crystal	symmetry	method	reflectance (450 nm) [%]	reflectance (550 nm) [%]	reflectance (633 nm) [%]	reflectance (650 nm) [%]
Zn2Ga	Pnma	r2SCAN	78	75	70	69